First-principles data

Calculations on CsFeSiO₄ in Pmc2₁, orthorhombic with r2SCAN yield an atomic volume of 17.1 Å³ per atom.

Calculations on TiFeRuBe in F4̄3m, cubic with a learned potential, on a structure that the potential relaxed and DFT didn't yield a V_MLIP (MLIP-relaxed geometry, not DFT-relaxed) of 12.14 Å³ per atom, a MLFF formation energy E_form of the MLFF-optimised structure without DFT re-optimisation of -0.200 eV/atom and a MLIP energy above competing phases (MLIP-relaxed structure, no DFT relaxation) of 285 meV per atom.